## Mg3Cd2HgS6 [Cm], neutral V(S) (site 3 of 6), 36-atom simulation cell, with respect to the elemental phases
r2SCAN results
formation energy: 4.04 eV

## SrY2S3 (11-20) [P-3m1], 4.0 Å slab
r2SCAN+SOC results
work function: 2.22 eV

## LaRh3 [C2/m], Pt substituting for Rh (site 3 of 3), 1 in 27
r2SCAN results
lattice constant a: 9.213 Å
lattice constant b: 5.327 Å
lattice constant c: 9.387 Å
mean distance from the doped site to its 7 nearest neighbours: 2.698 Å
change in volume per atom: 0.229 %

## In2SnO5 [Cmcm], Ge(In), 1/8 substitution
r2SCAN results
substitution energy: 1.55 eV

## Ba2TiSnO6 [Fm-3m], neutral Ti vacancy, 40-atom cell
r2SCAN+D3(BJ)-ATM results
net spin moment of the cell: 4 μB
largest spin moment on one atom: 0.383 μB

## AgAuCd4Ga2O8 [C2]
SevenNet-0 (machine-learned potential) results
highest zone-centre vibration of the computed cell: 581.8 cm⁻¹

## SiO2 [P-1], Pb(Si) (site 2 of 2), 1/12 substitution
r2SCAN results
lattice constant a: 4.992 Å
lattice constant b: 7.395 Å
lattice constant c: 7.469 Å
mean distance from the doped site to its 4 nearest neighbours: 2.020 Å
change in volume per atom: 5.185 %

## CaAsSe3 [P1], Cl(Se) (site 4 of 6), 1/18 substitution
PBEsol results
remark: doubtful: the cell, or its vacuum, may be too small for this result
substitution energy: -0.69 eV

## TiPdGe [P31m], Zr substituting for Ti, 1 in 9
BEEF-vdW results
density of states within about 0.4 eV of the Fermi level: 0.645 states/eV per atom

## ZrTiGe2O8 [Cm], neutral Ge vacancy (5-fold site), 36-atom cell
DD-RSH-CAM results
calculated gap between filled and empty levels: 2.502 eV
net spin moment of the cell: 4 μB
largest spin moment on one atom: 0.865 μB

## MnGa2O4 (010) [C2/m], 7.5 Å slab
r2SCAN+rVV10 results
remark: not the ground state
ionization potential: 4.76 eV

## Y2BiO2 [I4/mmm], In substituting for Y, 1 in 10
WC results
remark: doubtful: it includes the strain energy of another functional's geometry
substitution energy: 5.12 eV

## Y2PdGa7 [C222]
SOGGA11 results
density of states within about 0.4 eV of the Fermi level: 0.300 states/eV per atom

## PtPd8As2 [P-1], neutral Pd vacancy (next to 3 As, 8 Pd and 2 Pt), 33-atom cell
r2SCAN results
density of states within about 0.4 eV of the Fermi level: 0.648 states/eV per atom

## V6FeIr [Pm-3], Mn substituting for Fe, 1 in 4
r2SCAN+rVV10 results
substitution energy: -0.05 eV

## ScAlN2, slab cut parallel to the (001) plane, approx. thickness: 8 Å, orientation: {100} (parent cubic basis), substitution: Y for outermost Sc
HSE06 results
calculated band gap: 0.26 eV

## CeNi2Si2 [I4/mmm], neutral V(Ce), 25-atom supercell
PBEsol results
density of states within about 0.4 eV of the Fermi level: 1.683 states/eV per atom

## CdZn2STeSe [I212121]
PET-OMat-S (machine-learned potential) results
transverse speed of sound in a polycrystal: 1.968 km/s
elastic Debye temperature: 229.0 K

## RbAu3Si [R3m]
r2SCAN results
shear modulus (Hill average): 21.20 GPa
Young's modulus (Hill average): 57.44 GPa
elastic constant C11: 123.2 GPa
elastic constant C12: 63.77 GPa
elastic constant C13: 46.50 GPa

## La2HfZrPt2 [C2/c]
r2SCAN+SOC results
density of states within about 0.4 eV of the Fermi level: 0.815 states/eV per atom

## Mn2FePtNi4Pd4 [P1]
HSE12s results
remark: doubtful: it includes the strain energy of another functional's geometry
energy of mixing from Mn2FePtNi8 and Mn2FePtPd8 in the Cm structure: -113.0 meV/atom

## Ca2CdI6 [C2/m]
r2SCAN0 results
calculated widest gap near the Fermi level: 4.475 eV
calculated gap between filled and empty levels: 4.475 eV

## Ti6Al2C [Fm-3m]
PBEsol results
magnetic moment: 0.22 μB/atom

## A15 Nb3Si, Li(Nb), 1/24 substitution
PET-OMAD-S (machine-learned potential) results
substitution energy: 1.05 eV